| Formula | Symmetry | Case | Theory | Remark | Result |
|---|---|---|---|---|---|
| amorphous 1:4:1 indium-gallium-zinc oxide | - | O atom (bonded to 3 Ga and 1 Zn; 3.12 Å from the defect) at an O vacancy holding one H (charge +1; as H on metal; the missing O was bonded to 1 In, 2 Ga and 1 Zn; nearest metals Ga at 1.8 Å, Zn at 2.1 Å, Ga at 2.3 Å, In at 2.4 Å and Ga at 3.5 Å) | LAK on r²SCAN geometries | such values missed their lab check; a learned potential made the glass | quadrupole coupling C_Q of ¹⁷O 3.13 MHz |
| baddeleyite-type HfO₂ | - | Ti_Hf-F_O pair, charge -1, spin 1, on the O site with 3 Hf at a mean 2.08 Å, about C1 symmetry, nucleus: Ti with 6 O at 2.13 to 2.34 Å and 1 F at 2.22 Å, part of the defect and with the most spin | r²SCAN on HSE06 geometries | - | net spin on the atom (in its Voronoi cell) 1.569 electrons |
| amorphous Hf2Si2O5N2 | - | reaction Hf-O + H2 → Hf-H + H-O of one molecule with one Hf-O bond, at one 2.21 Å bond picked for a low transition state, with the attacked Hf bonded to 6 O, and the leaving O to 3 Hf at angles of 99° and 137° to the bond | r²SCAN+rVV10 | this method missed its lab check on reaction energies; a learned potential made the glass; other bonds change too; the search is unsure in glasses with a metal; the attacked bond doesn't fully break | free energy of reaction (each gas at 1 bar, 25 °C) 0.71 eV; free energy of reaction (each gas at 1 bar, 400 °C) 1.21 eV; free energy of reaction (each gas at 1 bar, 900 °C) 1.87 eV |
| rearranged amorphous SiO₂ with F | - | one impact of a neutral 25 eV F atom, incident along the normal, on a line that passes 0.56 Å from F 1.4 Å below the top and 0.92 Å from Si 2.3 Å below the top, slab at 0 K, depths below the host's highest atom, negative above it | r²SCAN molecular dynamics | one trajectory, not a mean; a learned potential made the glass | distance from the projectile to its nearest atom (at 0.6 fs) 2.85 Å; distance from the projectile to its nearest atom (at 4.5 fs) 2.23 Å; distance from the projectile to its nearest atom (at 8.5 fs) 1.63 Å; distance from the projectile to its nearest atom (at 13.8 fs) 1.20 Å; distance from the projectile to its nearest atom (at 21.3 fs) 1.60 Å; distance from the projectile to its nearest atom (at 29.9 fs) 1.58 Å |
| bond scission in adsorbed SiBrI yielding SiBr* + I* on the Si/Ti-terminated (131) plane of the C54 polymorph of TiSi₂ (Miller indices for a < b < c) | - | - | harmonic transition-state theory on rev-vdW-DF2 | this method missed its lab check on barriers; a bond is so stretched that an adsorbate may be little more than its pieces; the saddle has no imaginary mode on a rigid slab; further bonds break past the saddle | log10 of the forward rate constant in s⁻¹ (200 °C) 9.9; log10 of the forward rate constant in s⁻¹ (300 °C) 10.6; log10 of the forward rate constant in s⁻¹ (400 °C) 11.1 |
| CdTe | F-43m | Al on Cd's site at the Cd core of the 30° Shockley partial, Burgers vector 1/6⟨112⟩, line along ⟨110⟩, glide plane (111), core structure: glide set, unreconstructed, one defect per 18.5 Å of line | HSE06 on r²SCAN geometries | the same calculation in r2SCAN missed its lab check in Si; only the best place tried, as it's hardly bound or is repelled; includes the potential of a charged line, which depends on the cell | binding energy to the dislocation (positive if they attract, charge +1) -0.15 eV |
| Ru | P6₃/mmc, No. 194 | Al-Cl pair (Al on Ru's site and Cl off-centre on a vacant Ru site), 96-site supercell, 3.15 Å apart, on lattice sites 2.65 Å apart, sharing no host neighbours, Cl beside 4 Ru | r²SCAN | this method missed its lab check on indium's pairs in Cu and Ag; may include binding to the vacancy beside Cl; the interaction reaches far, so further shells and periodic images may matter | binding energy (positive if they attract) 0.192 eV |
| clean CoSi₂(111) with the surface stacking sequence Si/Co/Si | - | surface Co atom (bonded to H and 7 Si, and to C of the adsorbate; 0.4 Å below the adsorbate-free surface's top heavy atom) beside reacted InMe3 (split into CH3In (on Co and Si), CH3 (on Co and Si) and CH3 (on Si)), coverage 0.91 per nm² | r²SCAN on r²SCAN+rVV10 geometries | other products may be lower | Bader charge of Co (ground state) -0.81 e; Bader charge of Co (with the core hole, counting its charge) -0.54 e |
| vitreous MgSiO₃ | - | reaction Si-O + HBr → Si-Br + H-O of one molecule with one Si-O bond, at one 1.66 Å bond picked for a low transition state and for a low product, with the attacked Si bonded to 4 O, and the leaving O to 1 Si and 2 Mg at angles of 93° and 115° to the bond | r²SCAN+rVV10 | this method missed its lab check on reaction energies; a learned potential made the glass; other bonds change too; the search is unsure in glasses with a metal; the molecule splits at another bond first; the attacked bond doesn't fully break; counted from a lower form of the glass | free energy of reaction (each gas at 1 bar, 25 °C) 1.08 eV; free energy of reaction (each gas at 1 bar, 400 °C) 1.65 eV; free energy of reaction (each gas at 1 bar, 900 °C) 2.39 eV |
| α-Ga₂O₃ (R-3c) with F at 4.17% of the O positions and a dopant density of 2.6 × 10²¹ /cm³ | - | periodic array of neutral dopants, at the undoped r2SCAN lattice, no spin-orbit coupling | r²SCAN | the same calculation in HSE06 missed its lab check | calculated change in the band gap (undoped host with as many electrons in jellium) -0.038 eV; optical effective mass (undoped host with as many electrons in jellium) 0.536 m_e; unscreened plasma energy (undoped host with as many electrons in jellium) 2.58 eV |
| Ta on 1L 1T-HfS₂ (one adsorbed atom) | - | - | r²SCAN+rVV10 | - | distance to the nearest S atom (at its lowest site) 2.34 Å; height above the clean surface's outermost atom (at its lowest site) 0.79 Å; Bader charge (at its lowest site) 1.08 e; magnitude of its Hirshfeld spin moment (at its lowest site) 0.43 μB |
| gas-phase dissociative ionization e⁻ + Ti(NMe2)(OH) → Ti(OH) + NMe2⁺ (rearranged) + 2 e⁻ | - | - | PBE0-D3(BJ)//ωB97X-D3(BJ) | not checked against measurements; a ground state's spin is unsure | thermochemical threshold energy at 0 K 9.38 eV |
| F-containing a-Al₂O₃ after O → 2 F exchange at 3.6 O/nm² (rearranged structure) | - | removal of one surface atom as AlF3(g), 1.11 nm² cell | rev-vdW-DF2//r²SCAN+rVV10 | not checked against measurements; a rebuilt layer, which a real surface needn't reach; an upper bound; one patch of a glass that a learned potential made | removal energy (at the easiest site found, with any ligands taken from the surface) 4.79 eV |
| diamond (C) | - | S_C-Ge_C pair, charge -1, spin 1/2, about Cs symmetry, nucleus: C with 3 C at 1.50 Å and 1 S at 1.97 Å, with the most spin | PBEsol on HSE06 geometries | - | isotropic ¹³C hyperfine coupling a 154 MHz; axial ¹³C hyperfine coupling b (A∥ = a + 2b) 30.1 MHz; net spin on the atom (in its Voronoi cell) 0.261 electrons |
| V_O defect in the interface region of a-Al₂O₃ on a-SiO₂ | - | 1.7 Å into the amorphous SiO2 from interface 1 | HISS | one site in one model; a metastable level in HSE06; the same calculation in HSE06 missed its lab check | transition level above valence band of amorphous Al2O3 (+2/+1) 3.68 eV; transition level above valence band of amorphous Al2O3 (+1/0) 3.07 eV |
| non-crystalline In-Zn oxide of metal composition In:Zn = 5:1 | - | In atom (bonded to 6 O; 3.89 Å from the defect) at an O vacancy holding two H (charge 0; as two H on metals; the missing O was bonded to 2 In and 1 Zn; nearest metals Zn at 2.0 Å, In at 2.2 Å, In at 2.5 Å, Zn at 2.7 Å and In at 3.5 Å) | HSE06 on r²SCAN geometries | such values missed their lab check, which had only other elements; a learned potential made the glass; includes a lasting rearrangement of the glass | quadrupole coupling C_Q of ¹¹⁵In -203 MHz |